Crystal  Space group  Case  Functional  Remark  Result  observed
orthorhombic Y3InN4  Cmmm, no. 65  -  PBEsol  -  length of lattice vector a 6.731 angstrom; length of lattice vector b 9.690 angstrom; c-axis length 3.411 angstrom  -
trigonal MgZnO2  P3m1, no. 156  Y_{Mg} center, -1.5% (0001) epitaxial strain, dopant fraction 1/9  PBEsol  -  length of lattice vector a 3.218 angstrom; c-axis length 5.316 angstrom; average nearest-neighbor distance at the 4-coordinate dopant site 2.112 angstrom; volume change per atom 1.964 %  -
L10 NiCu  P4/mmm  Zn substituting for Cu, 1 in 16  PBEsol  doubtful  electronic density of states near the Fermi level (within about 0.4 eV) 1.079 states/eV per atom  -
tetragonal LaAl4  I4/mmm, no. 139  -  PBE  -  E_form -0.36 eV per atom  LaAl4 (β'): formation enthalpy = -176 kJ/mol, or -0.365 eV/atom